Calculations on a Si vacancy near the interface of SiO2 on 4H-SiC(1-100) (1.0 Å into the 4H-SiC from interface 1, at a site bonded to 3 C + 1 O) with HSE (remark: one site in one model; the defect moves or rebonds away from this site; includes a wider rearrangement of the stack; this method missed its lab check) yield a U_eff (q = +1) of 0.70 eV and a U_eff (q = 0) of 0.67 eV.
With HISS, we obtain for O interstitial near the amorphous ZrO₂/amorphous Al₂O₃ interface (5.3 Å into the amorphous ZrO2 from interface 1, bonded to 3 Zr at charge +2, bonded to 3 Zr at charge -2) (remark: one site in one model; its depth differs with its charge; the same calculation in HSE06 missed its lab check) a U_eff (q = 0) of 2.45 eV.